Ti3VTe8 (R-3m), sheet, 2 layers / HSE06+D3(BJ) (remark: doubtful: the cells may be in different spin or electronic states, so their differences needn't come from the stated change) / total magnetic moment per atom: 0.2 Bohr magnetons per atom
Pb2Sn2SeTe3 (P1), neutral Te vacancy (site 1 of 3), 32-atom cell / DFT-PBEsol / average outward breathing displacement of the defect's nearest neighbours: -0.091 Å / largest displacement magnitude among host-lattice atoms: 0.259 Å